| crystal | symmetry | theory | remark | result |
|---|---|---|---|---|
| CsCl-type ZrPd | - | r2SCAN meta-GGA | elastically unstable | elastic constant (C11) 147 GPa; elastic constant (C12) 150 GPa; elastic constant (C44) 30.1 GPa |
| lithiotantite (LiTa₃O₈) | - | r2SCAN meta-GGA | - | electrons per atom (filled shells, Ta 5d) 2.3; band centre from the valence band top (filled shells, Ta 5d) -3.53 eV; electrons per atom (filled shells, O 2p) 4.9; band centre from the valence band top (filled shells, O 2p) -2.19 eV |
| triclinic BaCrPuN₄ | No. 2 | r2SCAN meta-GGA | - | electron effective mass 9.00 m_e |
| tetragonal Rb₂Cd₂InCl₇ | No. 139 | r2SCAN+rVV10 | - | electron density of states mass 0.57 m_e; effective density of conduction states at 300 K 1.1e+19 per cm³; distance to the next conduction band 1.08 eV; hole mass 2.1 m_e; hole density of states mass 4.2 m_e; effective density of valence states at 300 K 2.2e+20 per cm³ |